Calculated properties

When tetragonal Rh$_{3}$Hf$_{2}$Sc [#123] is calculated with DFT-PBEsol, the incompressibility is 169 GPa.
When orthorhombic PtNb$_{5}$ [#65] is calculated with MACE-MPA-0 (machine-learned potential), the incompressibility is 202 GPa.
We ran SevenNet-l3i5 (machine-learned potential) on orthorhombic ordered TiSi$_{0.5}$Ge$_{0.5}$ [#65] (remark: doubtful: it relaxed to a cell whose proportions differ from the given one's by over 8%) and found that its incompressibility is 93 GPa.
When Mg2InHf3Ir6 [Immm] is calculated with DFT-PBEsol, the incompressibility is 208 GPa.
We ran MACE-MPA-0 (machine-learned potential) on MnVCo6Ga4 [C2/m] and found that its incompressibility is 178 GPa.
We ran rVV10 on Ge2S2SeTe [P3m1] and found that its incompressibility is 38 GPa.
When tetragonal AlAu$_{2}$Mg [#123] is calculated with DFT-HSE06, the incompressibility is 105 GPa.
We ran DFT-PBEsol on hexagonal Zn$_{2}$Cs$_{2}$AsSb [#187] and found that its incompressibility is 29 GPa.
When tetragonal SnTaTi$_{2}$ [#123] is calculated with DFT-PBEsol, the incompressibility is 139 GPa.
We ran DFT-PBEsol on MnPt4 [I4/m] (remark: not the ground state) and found that its incompressibility is 240 GPa.
We ran DFT-PBEsol on tetragonal Ag$_{3}$TaTi$_{4}$ [#123] and found that its incompressibility is 132 GPa.
We ran DFT-r2SCAN on trigonal InSc$_{5}$N$_{6}$ [#164] and found that its incompressibility is 208 GPa.
When tetragonal ZnNi$_{3}$Ag$_{2}$ [#123] is calculated with DFT-PBEsol, the incompressibility is 165 GPa.
We ran DFT-PBEsol on AgSbF4 [P4/mmm] and found that its incompressibility is 85 GPa.
When tetragonal Al$_{3}$P$_{2}$As [#119] is calculated with PET-OMAD-S+D3(BJ) (machine-learned potential), the incompressibility is 82 GPa.
When rhombohedral ZnAg$_{2}$Sr [#160] is calculated with MACE-MPA-0 (machine-learned potential), the incompressibility is 34 GPa.
When NbCu2Al [P63/mmc] is calculated with SevenNet-0 (machine-learned potential), the incompressibility is 154 GPa.
We ran rVV10 on monoclinic Y$_{4}$TeSe$_{3}$At$_{4}$ [#8] and found that its incompressibility is 25 GPa.
We ran BEEF-vdW on tetragonal Zn$_{4}$BeS$_{5}$ [#119] and found that its incompressibility is 73 GPa.
We ran PET-OMat-S (machine-learned potential) on tetragonal PtMgLaGe$_{2}$ [#119] and found that its incompressibility is 90 GPa.
We ran MACE-MPA-0 (machine-learned potential) on monoclinic LuYO$_{4}$ [#12] and found that its incompressibility is 159 GPa.
We ran BEEF-vdW on cubic RbKSe [#216] and found that its incompressibility is 14 GPa.
When SnPb5S2Se4 [C2/m] is calculated with DFT-PBEsol, the incompressibility is 56 GPa.
We ran Stillinger-Weber (force field) on monoclinic Zn$_{2}$CdSe$_{2}$S [#9] and found that its incompressibility is 69 GPa.
We ran SevenNet-l3i5 (machine-learned potential) on Cs3RbAu2P2 [Pm] and found that its incompressibility is 13 GPa.
When tetragonal AlCu$_{2}$Ti [#123] is calculated with DFT-PBEsol, the incompressibility is 139 GPa.
When monoclinic LuY$_{5}$N$_{6}$ [#12] is calculated with DFT-PBEsol, the incompressibility is 173 GPa.
We ran PET-MAD-S 1.6 (machine-learned potential) on cubic SrGeF$_{6}$ [#225] and found that its incompressibility is 55 GPa.
When tetragonal Mg$_{2}$Ni$_{5}$CoC$_{2}$ [#139] is calculated with DFT-PBEsol, the incompressibility is 194 GPa.
We ran DFT-PBEsol on SrTe2 [I4/mcm] and found that its incompressibility is 37 GPa.
When tetragonal Ga$_{3}$CdBa [#119] is calculated with DFT-PBEsol, the incompressibility is 51 GPa.
When orthorhombic ReLaSi$_{2}$ [#63] is calculated with SevenNet-0 (machine-learned potential), the incompressibility is 105 GPa.